Computed values

Compound & Space group & Theory & Result \\
\hline
Cu2AuZn2 & P4/mbm & r2SCAN & 400–700 nm absorption cross section per volume of a sphere in water in the small-particle limit 14 μm²/μm³; 700–1350 nm absorption cross section per volume of a sphere in water in the small-particle limit 4.1 μm²/μm³ \\
HgUO4 & Cmmm & r²SCAN+rVV10 & effective hole mass parallel to b 1.6 mₑ; a-axis hole mass m_h,a 1.9 mₑ; hole effective mass along [001] 9.5 mₑ \\